DFT results

HSE06 gives a Mg-for-Si substitution complexed with a N-for-O substitution in α-quartz silicon dioxide (space group P3_221) (charge 0, spin 1/2, about C1 symmetry, nucleus: O with 2 Si at 1.62 to 1.64 Å, 2.71 Å from the atom with the most spin) a ¹⁷O Fermi contact term of -3.97 MHz, a uniaxial hyperfine constant b of the oxygen-17 nucleus (A∥ = a + 2b) of -1.27 MHz, a ¹⁷O quadrupolar coupling constant CQ of -5.91 MHz, a η of 0.31, a Voronoi spin population of the atom of 0.006 electrons and a Np↑ − Np↓ in the atom's PAW sphere of 0.004 electrons. HSE06 gives a vacancy of Hf next to a vacancy of O in HfO2 (space group Pca21) (charge -1, spin 1/2, on the O site with 3 Hf at a mean 2.10 Å, about C1 symmetry, nucleus: O with 3 Hf at 2.06 to 2.21 Å and 1 O at 2.22 Å, 2.22 Å from the atom with the most spin) (remark: this charge is never the stable one; the electron may be partly the host's own) a ¹⁷O Fermi contact term of -54.6 MHz, a uniaxial hyperfine constant b of the oxygen-17 nucleus (A∥ = a + 2b) of -45.8 MHz, a ¹⁷O quadrupolar coupling constant CQ of -3.85 MHz, a η of 0.21, a Voronoi spin population of the atom of 0.275 electrons and a PAW-sphere s spin population of the atom of 0.009 electrons.